Computed values

Crystal & Symmetry & Case & Theory & Remark & Result \\
\hline
F-covered Ir(100) at a coverage of 27.2 F atoms/nm², starting from the clean surface & - & surface unit cell of 1.18 nm² & r2SCAN+rVV10 & a rebuilt layer, which a real surface needn't reach & mean Bader charge before the modification (surface Ir bonded to 1 F of the added atoms) 0.04 e; mean Bader charge after the modification (surface Ir bonded to 1 F of the added atoms) 0.32 e; mean length of the intact back bonds to Ir before the modification (surface Ir bonded to 1 F of the added atoms) 2.696 Å; mean length of the intact back bonds to Ir after the modification (surface Ir bonded to 1 F of the added atoms) 2.697 Å \\
disilicon dinitride oxide & #36 & cobalt substituting for silicon (Co$_\text{Si}$), charge 0, spin 5/2, about C1 symmetry, nucleus: Si with 1 O at 1.62 Å and 3 N at 1.71 to 1.73 Å, 3.06 Å from the atom with the most spin & DFT-HSE06 & the isotropic part lacks core polarization & isotropic ²⁹Si hyperfine coupling a -1.46 MHz; axial ²⁹Si hyperfine coupling b (A∥ = a + 2b) -0.60 MHz \\